DFT results

According to DD-RSH-CAM with spin-orbit coupling, potassium metaarsenate (No. 2) has a computed E_g of 8.56 eV.
At the r²SCAN level, K2GeAs2 (No. 72) shows a shear modulus of 11 GPa and a Young modulus of 28 GPa.